- anatase hafnia, at 6 GPa: optB88-vdW theoretical VBM–CBM gap 4.31 eV [experiment: HfO2 (phase not stated): band gap 5.6 eV (approximate, gate dielectric)]
- Au3NbS3Te [R3m, rhombohedral]: PBEsol (remark: doubtful) average high-frequency dielectric constant 8.654, n_∞ (orientational average) 2.942
- GeS4V [I41md, tetragonal]: r2SCAN mean atomic volume 19.0 Å3/atom
- As3AuO8 [C2/m, monoclinic]: vdW-DF3-opt1 mean atomic volume 14.3 Å3/atom
- NiCuAl2 [Fm-3m]: HSE06 (remark: without LO-TO splitting) ω_max(Γ) 312 cm-1
- NaAuSe [F-43m]: PBEsol lowest optical phonon frequency at Γ (imaginary shown as negative) -44.88 cm-1
- Mg3PtSi3Ge2 [P-62m], on the lattice of Mg3PtGa3Ge2: r2SCAN-L D(E) averaged from about 0.2 eV below to about 0.2 eV above E_F 0.349 states/eV per atom
- CdMg2Te4Zn [Pm, monoclinic], +2.4% biaxial strain in the (001) plane: PBEsol mean atomic volume 32.9 Å3/atom
- PdPt2Rh [P4/mmm, tetragonal]: RPA@PBEsol (remark: doubtful: it includes the strain energy of another functional's geometry) formation enthalpy -0.03 eV atom⁻¹
- Cs3MoNaO8W [P3m1, trigonal], -0.5% biaxial strain in the (0001) plane: r2SCAN (remark: without LO-TO splitting) ω_max(Γ) 940 cm-1
- ordered Sn0.5Si0.5O2 [Cmmm, orthorhombic]: PBEsol formation enthalpy -2.15 eV atom⁻¹
- CdF6RbY [P312, trigonal]: PET-MAD-S 1.6 (machine-learned potential) formation enthalpy -3.44 eV atom⁻¹
- LiTe2Ti [P-3m1, trigonal]: GAM lowest optical phonon frequency at Γ (imaginary shown as negative) 86.07 cm-1
- F2FrK [R-3m, rhombohedral]: CAM-B3LYP theoretical VBM–CBM gap 9.99 eV
- Mg2Hg4Se5S [Cm]: r2SCAN mean atomic volume 27.7 Å3/atom
- SiTi2 [P63/mmc, hexagonal]: PBEsol+DMFT max. long-lived d moment (PM state) 0.128 Bohr magnetons, largest equal-time local magnetic moment of any d shell 1.648 Bohr magnetons